Computed values

NbRuGaO$_{6}$ (space group P$\bar{1}$, triclinic) by r2SCAN -> highest magnetic moment on any atom 0.98 μB, volume magnetization μ$_{0M}$ 0.00 T, absolute spin polarisation at the Fermi level 7 %
thorium mononitride (ThN) (space group P$\bar{6}$m2, hexagonal) by r2SCAN -> bulk modulus 154 GPa; vs expt.: ThN (NaCl-type, Fm-3m): bulk modulus = 175 GPa (synchrotron XRD)